Computed values

According to PBEsol ΔSCF on HSE06 geometries, an O atom (bonded to 2 Si at 1.58 to 1.60 Å with an angle of 134°; 0.3 Å into the amorphous Al2O3 from the SiO2/Al2O3 interface nearest the channel's upper face) in a stack of Al2O3/SiO2/Si(001) (remark: atoms' shifts narrowly missed their lab check; one small model of the interface; includes this model's interface dipole) has a ΔE_B(O 1s) relative to the average inside the amorphous SiO2 on the upper channel face of 0.63 eV, an initial-state O 1s CLS vs. the mean line inside a-SiO2 on the upper channel face of 0.41 eV and an O 1s CLS, final-state part (ref. mean line inside a-SiO2 on top channel face) of 0.22 eV.

At the r2SCAN ΔSCF on HSE06 geometries level, an O atom (bonded to 2 Si at 1.63 to 1.65 Å with an angle of 136°; 2.8 Å from the defect's centre; 1.9 Å into the amorphous SiO2 from the interface) at a Si dangling bond (backed by three O) with added SH (charge 0; 3.3 Å into the amorphous SiO2 from the interface) in a stack of SiO2 on (001) silicon (remark: atoms' shifts narrowly missed their lab check; one small model of the interface) shows an O 1s chemical shift relative to the same atom in the absence of the defect of 0.19 eV.